Calculated properties

Q: What does LDA give for β-Pb3P2O8 (R-3m) (under biaxial strain of +1% in the (11-20) plane)?
A: The calculated smallest direct gap is 3.183 eV.